Simulation summary

According to GGA-PBEsol, AlCu₂ScO₄ in C2/m, monoclinic ([010], [100] shear strain component = +6.75%) has a strain energy per atom of 4.293 meV/atom and a σ_shear of 1.810 GPa.
According to PET-OMat-S (machine-learned potential), zinc-blende mercury selenide in F-43m, cubic ((001) plane strained biaxially by +1.2%) has a strain energy per atom of 1.010 meV/atom and a ⟨σ∥⟩ (tension positive) of 0.430 GPa.
At the PET-MAD-S 1.6 (machine-learned potential) level, calcium fluoride in Fm-3m, cubic (biaxially strained by +1% in the (111) plane, cell otherwise fixed) shows a strain energy per atom of 1.610 meV/atom and a ⟨σ∥⟩ (tension positive) of 1.840 GPa.
At the MEAM (force field) level, alpha-cobalt ((0001) plane strained biaxially by -0.8%) shows a strain energy per atom of 1.679 meV/atom and a ⟨σ∥⟩ (tension positive) of -3.106 GPa.